DFT results

formula  space group  theory  free-carrier plasma energy without interband screening [eV]  smallest principal Drude plasma energy ħω_p [eV]  lowest-energy plasmon [eV]  plasmonic quality factor −ε_1/ε_2 at 633 nm  solar absorptance of an opaque sample [%]  luminous transmittance of a 10 nm thick film [%]
hexagonal Au5Zn3In  P63/mcm, #193  r²SCAN  6.64  6.54  11.41  1.2  20  24